DFT results

According to GGA-PBEsol, the silver tin lead bromide Ag2SnPbBr6 (Cm, no. 8) (remark: doubtful: the cell and its end members may not have kept one structure) has an alloy formation enthalpy from the P1 parent compounds AgSnBr3 and AgPbBr3 of 1.017 meV per atom.